Task: estimate the HSE result for Ni$_{3}$Pd$_{2}$Pt$_{2}$Fe (P2/m).
Answer: volume 13.8 Å³ per atom

Q: What does GGA-PBEsol give for Fe6MnCo2 (R-3)?
A: The average DOS within approximately ±0.4 eV of the Fermi level is 1.000 states/eV per atom, the spin polarisation in the vicinity of the Fermi level is 16.89 %, the Hill shear modulus is 104.2 GPa, the E$_{VRH}$ is 268.8 GPa, the maximum phonon frequency at Γ (simulation cell) is 307.9 cm^-1 and the max. atomic spin moment m$_{s}$ is 2.337 μ_B.

Task: estimate the GGA-PBEsol result for Ca2W2N5 (C2/m).
Answer: volume 14.3 Å³ per atom

Q: What does HSE give for the (10-10) facet of Zn$_{2}$Sc (P6$_{3}$/mmc) (13.5-Å-thick slab)?
A: The calculated band gap is 0.00 eV.

Task: estimate the vdW-DF-C09 result for Mn-site Li ($\mathrm{Li_{Mn}}$) (next to 4 Co and 4 Mn) in AlCoMn$_{2}$ (F-43m) (substitution level 1/16) (remark: doubtful: the moment doesn't fit the electron count, so bands are partly filled on this k-mesh).
Answer: calculated E$_{gap}$ (HOMO-LUMO) 0.000 eV

Q: What does r2SCAN+D3(BJ) give for a neutral missing O atom ($\mathrm{v_{O}}$) (site 2 of 2) in RhIrLa$_{2}$P$_{2}$O$_{2}$ (P-4m2) (32-atom simulation cell)?
A: The average DOS within approximately ±0.4 eV of the Fermi level is 0.448 states/eV per atom.

Task: estimate the LDA result for Ir4PtCu (Amm2).
Answer: average DOS within approximately ±0.4 eV of the Fermi level 1.247 states/eV per atom

Task: estimate the PET-OMat-S (machine-learned potential) result for PdPt$_{2}$Ca$_{2}$Sr$_{2}$ (R3m).
Answer: ΔE$_{f}$ -0.70 eV atom⁻¹

Q: What does PBEsol+D3(BJ) give for the (100) facet of GaB$_{4}$As$_{5}$ (Imm2) (6.9-Å-thick slab)?
A: The electron affinity (EA) is 4.68 eV.

Q: What does PET-MAD-S 1.6 (machine-learned potential) give for the (001) surface of IrRh2 (I41/amd) (22.8 Å film)?
A: The γ$_{surf}$ is 2.95 J/m2.

Q: What does GGA-PBEsol give for Ni$_{2}$Pd$_{5}$ (I4/mmm)?
A: The volume is 13.4 Å³ per atom.

Task: estimate the GGA-PBEsol result for the (100) facet of Al$_{4}$GaAs$_{2}$Sb$_{3}$ (I-4m2) (8.4-Å-thick slab).
Answer: γ$_{surf}$ 0.64 J/m2